Simulation summary

| Crystal | Space group | Method | Remark | Result | experiment |
|---|---|---|---|---|---|
| MoO3 | Pm-3m | DFT (PBEsol) | - | shear modulus (Hill average) 116.4 GPa; Young's modulus (Hill average) 297.6 GPa; elastic constant C11 574.1 GPa; elastic constant C12 48.93 GPa; elastic constant C44 62.68 GPa; Poisson's ratio (Hill average) 0.279 | - |
| Al4SSe3 | P3m1, #156 | PET-MAD-S 1.6+D3(BJ) (machine-learned potential) | - | shear modulus (Hill average) 18.36 GPa; Young's modulus (Hill average) 46.09 GPa; elastic constant C11 104.5 GPa; elastic constant C12 28.80 GPa; elastic constant C13 8.80 GPa; elastic constant C33 32.39 GPa | - |
| CdSe2Zn | P3m1, #156 | DFT (PBEsol) | - | shear modulus (Hill average) 19.19 GPa; Young's modulus (Hill average) 51.72 GPa; elastic constant C11 80.63 GPa; elastic constant C12 44.06 GPa; elastic constant C13 39.11 GPa | - |
| fcc Fe | Fm-3m | EAM (force field) | not the ground state | shear modulus (Hill average) 12.38 GPa; Young's modulus (Hill average) 34.38 GPa; elastic constant C11 68.84 GPa; elastic constant C12 43.10 GPa; elastic constant C44 12.06 GPa; Poisson's ratio (Hill average) 0.389 | Young's modulus 120 GPa (austenite (fcc), 1185 K, dynamic technique), C11 154 GPa (fcc, 1428 K), C12 122 GPa (fcc, 1428 K), C44 77 GPa (fcc, 1428 K); Fe (Im-3m): shear modulus 81.6 GPa (293 K), Poisson's ratio 0.293 (293 K) |